DFT results

NH<sub>2</sub>/NH-terminated a-Si<sub>3</sub>N<sub>4</sub> (4.3 NH<sub>2</sub> nm⁻², 4.3 NH nm⁻²), Cl atom (bonded to Si; accepting an H bond from N) of intact adsorbed SiH2Cl2, at a coverage of 0.86/nm²; HSE06 ΔSCF on r²SCAN+rVV10 geometries (remark: not checked against measurements; one small patch, and a learned potential made the glass; the surface is metastable, as it has a lower form); Cl 2p3/2 CLS vs. Si-bonded Cl in gas-phase SiH<sub>2</sub>Cl<sub>2</sub>: -3.96 eV
amorphous Al<sub>2</sub>O<sub>3</sub> surface at a coverage of 7.2 OH per nm², Cl atom (bonded to Si; accepting 2 H bonds from O) of intact adsorbed SiH3Cl, at a coverage of 0.90/nm²; r²SCAN ΔSCF on r²SCAN+rVV10 geometries (remark: not checked against measurements; one small patch, and a learned potential made the glass; the surface is metastable, as it has a lower form; a bond of the surface opens); Cl 2p3/2 CLS vs. Si-bonded Cl in gas-phase SiH<sub>3</sub>Cl: -2.84 eV; initial-state term of ΔE<sub>B</sub>(Cl 2p3/2) relative to Cl attached to Si in SiH<sub>3</sub>Cl gas: -1.45 eV; core-hole screening part of the Cl 2p3/2 CLS relative to Cl bonded to Si in an isolated SiH<sub>3</sub>Cl molecule: -1.39 eV
bare NiSi(010), in the setting Pnma, whose b is the shortest axis, Cl atom (bonded to B) of intact adsorbed BCl3, coverage 0.89 per nm²; r²SCAN ΔSCF on r²SCAN+rVV10 geometries (remark: not checked against measurements; the thin slab distorts; the surface is metastable, as it has a lower form; at best metastable, as a reacted form is lower); Cl 2p3/2 BE shift (after adding the work function of the surface without adsorbates, reference: Cl attached to B in BCl<sub>3</sub> vapor): -2.91 eV; Cl 2p3/2 binding-energy shift excluding final-state relaxation, relative to Cl bound to B in gaseous BCl<sub>3</sub> and aligned to the vacuum level by adding the adsorbate-free work function: -0.77 eV; final-state effect on the Cl 2p3/2 core-electron binding energy shift from Cl bonded to B in gaseous BCl<sub>3</sub>, with energy scales aligned by adding the adsorbate-free surface's work function: -2.14 eV
(101)-oriented α-cristobalite SiO<sub>2</sub> with a single-silanol surface concentration of 4.9 × 10¹⁴ cm⁻², Cl atom (bonded to Al; accepting an H bond from O; one of 2 alike) of intact adsorbed AlMeCl2, at a coverage of 0.61/nm²; PBEsol ΔSCF on r²SCAN+rVV10 geometries (remark: not checked against measurements); core-level Cl 2p3/2 binding-energy shift (relative to Cl bonded to Al in gaseous AlMeCl2): -1.11 eV
clean Cu(111), Cl atom (bonded to B) of intact adsorbed BCl2, at a coverage of 1.14/nm²; PBEsol ΔSCF on r²SCAN+rVV10 geometries (remark: not checked against measurements); Cl 2p3/2 BE shift (after adding the work function of the surface without adsorbates, reference: Cl attached to H in HCl vapor): -3.40 eV
(-111)-oriented monoclinic ZrO<sub>2</sub> after surface hydroxylation (4.5 × 10¹⁴ OH/cm² in bridging sites), Cl atom (bonded to Mo, and to Zr of the surface; accepting an H bond from O) of intact adsorbed MoO2Cl2, at a coverage of 0.75/nm²; HSE06 ΔSCF on r²SCAN+rVV10 geometries (remark: not checked against measurements; a bond of the surface opens); Cl 2p3/2 CLS vs. Mo-bonded Cl in gas-phase MoO<sub>2</sub>Cl<sub>2</sub>: -3.51 eV
Ir(111) surface with a 1/4 ML (2×2) oxygen overlayer in fcc hollow sites, Cl atom (in Cl2P; bonded to P, and to Ir of the surface) of reacted PCl3 (split into Cl2P (on Ir and O) and Cl (on Ir)), at a coverage of 0.98/nm²; r²SCAN ΔSCF on r²SCAN+rVV10 geometries (remark: not checked against measurements; other products may be lower); Cl 2p3/2 BE shift (after adding the work function of the surface without adsorbates, reference: Cl attached to P in PCl<sub>3</sub> vapor): -1.81 eV; Cl 2p3/2 binding-energy shift excluding final-state relaxation, relative to Cl bound to P in gaseous PCl<sub>3</sub> and aligned to the vacuum level by adding the adsorbate-free work function: 1.06 eV; final-state effect on the Cl 2p3/2 core-electron binding energy shift from Cl bonded to P in gaseous PCl<sub>3</sub>, with energy scales aligned by adding the adsorbate-free surface's work function: -2.87 eV
adsorbate-free cubic-phase TaN(100) with structural distortion, Cl atom (bonded to Ta of the surface; Cl-surface Ta 2.41 Å) of reacted Cl2 (split into 2 × Cl (on Ta)), at a coverage of 0.65/nm²; PBEsol ΔSCF on r²SCAN+rVV10 geometries (remark: not checked against measurements; the thin slab distorts; the surface is metastable, as it has a lower form; the slab is probably too thin, so it may be 0.4 eV off; other products may be lower); Cl 2p3/2 core-level shift vs. Cl-bonded Cl in gaseous Cl<sub>2</sub> (adsorbate-free surface work function added to the binding energy): -5.95 eV
AlN(0001), with three F for every four top Al atoms, Cl atom (in Cl3Si; bonded to Si; Cl-Si 2.04 Å) of reacted SiCl4 (split into Cl3Si (on F) and Cl (on Al)), coverage 1.00 per nm²; HSE06 ΔSCF on r²SCAN+rVV10 geometries (remark: not checked against measurements; the slab has an unscreened polarization field; other products may be lower); Cl 2p3/2 CLS vs. Si-bonded Cl in gas-phase SiCl<sub>4</sub>: 0.39 eV
clean Rh(111), Cl atom (bonded to 3 Rh of the surface; one of 3 alike) of reacted PCl3 (split into P (on Rh) and 3 × Cl (on Rh)), at a coverage of 1.01/nm²; r²SCAN ΔSCF on r²SCAN+rVV10 geometries (remark: not checked against measurements; other products may be lower); Cl 2p3/2 BE shift (after adding the work function of the surface without adsorbates, reference: Cl attached to P in PCl<sub>3</sub> vapor): -2.76 eV; Cl 2p3/2 binding-energy shift excluding final-state relaxation, relative to Cl bound to P in gaseous PCl<sub>3</sub> and aligned to the vacuum level by adding the adsorbate-free work function: 0.52 eV; final-state effect on the Cl 2p3/2 core-electron binding energy shift from Cl bonded to P in gaseous PCl<sub>3</sub>, with energy scales aligned by adding the adsorbate-free surface's work function: -3.28 eV
amorphous InGaZnO<sub>4</sub> surface at a coverage of 6.9 OH per nm², Cl atom (bonded to In, and to In of the surface) of intact adsorbed InCl3, at a coverage of 0.86/nm²; PBEsol ΔSCF on r²SCAN+rVV10 geometries (remark: not checked against measurements; one small patch, and a learned potential made the glass; the surface is metastable, as it has a lower form; partly dissociated, with a bond stretched by over 18%; a bond of the surface opens); Cl 2p3/2 CLS vs. In-bonded Cl in gas-phase InCl<sub>3</sub>: -2.39 eV
clean Mo(110), Cl atom (bonded to Hf, and to 2 Mo of the surface) of intact adsorbed HfCl4, at a coverage of 0.89/nm²; PBEsol ΔSCF on r²SCAN+rVV10 geometries (remark: not checked against measurements); Cl 2p3/2 BE shift (after adding the work function of the surface without adsorbates, reference: Cl attached to Hf in HfCl<sub>4</sub> vapor): -1.83 eV
bare Co(0001), Cl atom (in Cl2Si; bonded to Si; one of 2 alike) of reacted SiH2Cl2 (split into Cl2Si (on Co) and 2 × H (on Co)), coverage 1.19 per nm²; PBEsol ΔSCF on r²SCAN+rVV10 geometries (remark: not checked against measurements; other products may be lower); Cl 2p3/2 BE shift (after adding the work function of the surface without adsorbates, reference: Cl attached to Si in SiH<sub>2</sub>Cl<sub>2</sub> vapor): -2.37 eV
amorphous HfO<sub>2</sub> surface at a coverage of 6.7 OH per nm², Cl atom (bonded to Zr, and to Hf of the surface; Cl-Zr 2.66 Å, Cl-surface Hf 2.68 Å) of intact adsorbed ZrCl4, at a coverage of 0.84/nm²; PBEsol ΔSCF on r²SCAN+rVV10 geometries (remark: not checked against measurements; one small patch, and a learned potential made the glass; a bond of the surface opens); Cl 2p3/2 CLS vs. Zr-bonded Cl in gas-phase ZrCl<sub>4</sub>: -2.96 eV
bare TiN(100), Cl atom (bonded to Hf, and to Ti of the surface; one of 4 alike) of intact adsorbed HfCl4, coverage 0.86 per nm²; PBEsol ΔSCF on r²SCAN+rVV10 geometries (remark: not checked against measurements); Cl 2p3/2 BE shift (after adding the work function of the surface without adsorbates, reference: Cl attached to Hf in HfCl<sub>4</sub> vapor): -3.65 eV
bare GaN(10-10), Cl atom (in ClMoO2; bonded to Mo, and to Ga of the surface) of the adsorbed product of the step MoO2Cl2 → MoO2Cl* + Cl*, coverage 1.01 per nm²; PBEsol ΔSCF on r²SCAN+rVV10 geometries (remark: not checked against measurements; the product may have lower forms); Cl 2p3/2 CLS vs. Mo-bonded Cl in gas-phase MoO<sub>2</sub>Cl<sub>2</sub>: -2.52 eV
clean W(110), Cl atom (in BCl; bonded to B) of reacted BCl3 (split into BCl (on W) and 2 × Cl (on W)), at a coverage of 0.88/nm²; r²SCAN ΔSCF on r²SCAN+rVV10 geometries (remark: not checked against measurements; other products may be lower); Cl 2p3/2 BE shift (after adding the work function of the surface without adsorbates, reference: Cl attached to B in BCl<sub>3</sub> vapor): -3.53 eV; Cl 2p3/2 binding-energy shift excluding final-state relaxation, relative to Cl bound to B in gaseous BCl<sub>3</sub> and aligned to the vacuum level by adding the adsorbate-free work function: -0.66 eV; final-state effect on the Cl 2p3/2 core-electron binding energy shift from Cl bonded to B in gaseous BCl<sub>3</sub>, with energy scales aligned by adding the adsorbate-free surface's work function: -2.87 eV
dimerized Si(100) (2×1) fully covered by NH<sub>2</sub>/H pairs, one per dimer, with the NH<sub>2</sub> groups in line along one side of the row, Cl atom (bonded to B; one of 3 alike) of intact adsorbed BCl3, at a coverage of 0.85/nm²; HSE06 ΔSCF on r²SCAN+rVV10 geometries (remark: not checked against measurements); Cl 2p3/2 CLS vs. B-bonded Cl in gas-phase BCl<sub>3</sub>: -3.44 eV
bare RuAl(110), Cl atom (in Cl4Mo; bonded to Mo, and to Ru of the surface; one of 2 alike) of reacted MoCl5 (split into Cl4Mo (on Al and Ru) and Cl (on Al and Ru)), coverage 1.00 per nm²; PBEsol ΔSCF on r²SCAN+rVV10 geometries (remark: not checked against measurements; other products may be lower); Cl 2p3/2 BE shift (after adding the work function of the surface without adsorbates, reference: Cl attached to H in HCl vapor): -3.99 eV
bare NiAl(110), Cl atom (in Cl3Ge; bonded to Ge, and to Al of the surface; one of 2 alike) of reacted GeCl4 (split into Cl3Ge (on Al and Ni) and Cl (on Al and Ni)), coverage 1.08 per nm²; PBEsol ΔSCF on r²SCAN+rVV10 geometries (remark: not checked against measurements; other products may be lower); Cl 2p3/2 BE shift (after adding the work function of the surface without adsorbates, reference: Cl attached to Ge in GeCl<sub>4</sub> vapor): -2.97 eV
clean Ru(0001), Cl atom (bonded to Si, and to Ru of the surface; one of 3 alike) of intact adsorbed SiHCl3, at a coverage of 0.99/nm²; r²SCAN ΔSCF on r²SCAN+rVV10 geometries (remark: not checked against measurements; at best metastable, as a reacted form is lower); Cl 2p3/2 BE shift (after adding the work function of the surface without adsorbates, reference: Cl attached to Si in SiHCl<sub>3</sub> vapor): -0.77 eV; Cl 2p3/2 binding-energy shift excluding final-state relaxation, relative to Cl bound to Si in gaseous SiHCl<sub>3</sub> and aligned to the vacuum level by adding the adsorbate-free work function: 1.92 eV; final-state effect on the Cl 2p3/2 core-electron binding energy shift from Cl bonded to Si in gaseous SiHCl<sub>3</sub>, with energy scales aligned by adding the adsorbate-free surface's work function: -2.69 eV
clean bixbyite In<sub>2</sub>O<sub>3</sub>(111) surface, Cl atom (bonded to 3 In of the surface) of the adsorbed product of the step MoO2Cl2 → MoO2Cl* + Cl*, at a coverage of 0.56/nm²; PBEsol ΔSCF on r²SCAN+rVV10 geometries (remark: not checked against measurements; the product may have lower forms); Cl 2p3/2 CLS vs. Mo-bonded Cl in gas-phase MoO<sub>2</sub>Cl<sub>2</sub>: -2.06 eV
clean (10-10) surface of wurtzite ZnO, Cl atom (bonded to 2 Zn of the surface; one of 2 alike) of the adsorbed product of the step HfCl3* → HfCl2* + Cl* (earlier: HfCl4 dissociates at its bond to Cl), at a coverage of 0.75/nm²; PBEsol ΔSCF on r²SCAN+rVV10 geometries (remark: not checked against measurements; the product may have lower forms); Cl 2p3/2 CLS vs. Hf-bonded Cl in gas-phase HfCl<sub>4</sub>: -1.91 eV
clean (001) face of TiSi<sub>2</sub> in the C54 structure, Cl atom (bonded to Al, and to Ti of the surface; one of 3 alike) of intact adsorbed AlCl3, at a coverage of 0.64/nm²; r²SCAN ΔSCF on r²SCAN+rVV10 geometries (remark: not checked against measurements; the thin slab distorts; the surface is metastable, as it has a lower form; at best metastable, as a reacted form is lower; a bond of the surface opens); Cl 2p3/2 BE shift (after adding the work function of the surface without adsorbates, reference: Cl attached to Al in AlCl<sub>3</sub> vapor): -3.39 eV; Cl 2p3/2 binding-energy shift excluding final-state relaxation, relative to Cl bound to Al in gaseous AlCl<sub>3</sub> and aligned to the vacuum level by adding the adsorbate-free work function: -0.60 eV; final-state effect on the Cl 2p3/2 core-electron binding energy shift from Cl bonded to Al in gaseous AlCl<sub>3</sub>, with energy scales aligned by adding the adsorbate-free surface's work function: -2.79 eV
dimerized Ge(100) (2×1) fully covered by OH/H pairs, one per dimer, with the OH groups in line along one side of the row, Cl atom (in Cl3Hf; bonded to Hf; one of 3 alike) of the adsorbed product of the step O-H* + HfCl4 → O-HfCl3* + HCl, at a coverage of 0.78/nm²; HSE06 ΔSCF on r²SCAN+rVV10 geometries (remark: not checked against measurements; the product may have lower forms); Cl 2p3/2 CLS vs. Hf-bonded Cl in gas-phase HfCl<sub>4</sub>: -3.19 eV